Calculated properties

- shorted Hf0.5Zr0.5O2-based FeCAP (Pca21 phase, (111) orientation) with Pt(111) electrodes, 6 cation planes thick, ordered alloy, fcc Pt strained to fit the film, abrupt single-domain model, polarization counted from cubic fluorite, with 1 O removed for each outermost cation at its top interface, polarized away from the top interface: RPBE on r²SCAN+rVV10 geometries (remark: not checked against measurements; an electrode reconstructed in the reference capacitor; includes any change in the interface's reconstruction) formation energy of the O-deficient interface from the stoichiometric one, referenced to O2 at 0 K without correction 2.54 eV per O removed
- short-circuited Ru(0001)/Pca2_1-HfO2(111)/Ru(0001) heterostructure, 6 cation planes thick, hcp Ru strained to fit the film, abrupt single-domain model, polarization counted from cubic fluorite, with 1 O removed for each outermost cation at its top interface, polarized away from the top interface: PBEsol on r²SCAN+rVV10 geometries (remark: not checked against measurements; includes any change in the interface's reconstruction) formation energy of the O-deficient interface from the stoichiometric one, referenced to O2 at 0 K without correction 3.89 eV per O removed
- short-circuited W(110)/Pca2_1-HfO2(001)/W(110) heterostructure, 8 cation planes thick, bcc W strained to fit the film, abrupt single-domain model, polarization counted from cubic fluorite, with 1 O removed for each outermost cation at its top interface, polarized away from the top interface: PBEsol with a finer k-mesh on r²SCAN+rVV10 geometries (remark: not checked against measurements; includes any change in the interface's reconstruction) formation energy of the O-deficient interface from the stoichiometric one, referenced to O2 at 0 K without correction 4.23 eV per O removed
- ferroelectric Pca2_1 Hf0.5Zr0.5O2(001) film sandwiched between Ta-terminated TaN(111) electrodes under short-circuit conditions, 8 cation planes thick, ordered alloy, rock-salt TaN strained to fit the film, abrupt single-domain model, polarization counted from cubic fluorite, with 1 O removed for each outermost cation at its top interface, polarized away from the top interface: PBEsol with a finer k-mesh on r²SCAN+rVV10 geometries (remark: not checked against measurements; an electrode reconstructed in the reference capacitor; includes any change in the interface's reconstruction) formation energy of the O-deficient interface from the stoichiometric one, referenced to O2 at 0 K without correction 4.75 eV per O removed
- a shorted capacitor of polar (Pca21) HfO2 (001) between Ti-ended TiN(111) electrodes, 8 cation planes thick, rock-salt TiN strained to fit the film, abrupt single-domain model, polarization counted from cubic fluorite, with 1/2 O removed for each outermost cation at its top interface, polarized away from the top interface: r²SCAN+rVV10 (remark: not checked against measurements; includes any change in the interface's reconstruction) formation energy of the O-deficient interface from the stoichiometric one, referenced to O2 at 0 K without correction 5.82 eV per O removed